PET-OMat-S (machine-learned potential) run on BaLuCu₂Ge₂ in #164 finished: polycrystalline shear modulus in the Voigt-Reuss-Hill approximation = 38.36 GPa, Young's modulus (Voigt–Reuss–Hill average) = 95.80 GPa, single-crystal elastic constant C11 = 135.9 GPa, single-crystal elastic constant C12 = 31.00 GPa, single-crystal elastic constant C13 = 36.83 GPa, single-crystal elastic constant C33 = 96.11 GPa
MACE-MPA-0 (machine-learned potential) run on La₂FeZnO₆ in #148 finished: volume = 12.3 Å3/atom
PBEsol run on Sc₂BN₃ in #12 finished: volume = 10.4 Å3/atom
AM05 run on A15 W finished: electronic density of states near the Fermi level (within about 0.2 eV) = 0.300 states/eV per atom